Simulation summary

We ran transition-state theory on r2SCAN+rVV10 on the reaction SiMe2(nBu)(NMe2) → C8H20NSi* + H* (by C-H scission, with the H going to the surface's N; SiMe2(nBu)(NMe2) = butyl(dimethylamino)dimethylsilane) on TiN (100), bare (1.16 nm² supercell, gas pressure 10 Pa) (remark: this method missed its lab check on sticking probabilities; crowded by its periodic images; the product can fall back, so it assumes a further step that takes 1 s; with estimated vibrations) and found that its log10 of the net rate per site in s⁻¹ at 150 °C, ignoring competing reactions is -9.6, its log10 of the net rate per site in s⁻¹ at 250 °C, ignoring competing reactions is -10.2, its log10 of the net rate per site in s⁻¹ at 350 °C, ignoring competing reactions is -11.4 and its log10 of the net rate per site in s⁻¹ at 450 °C, ignoring competing reactions is -12.2.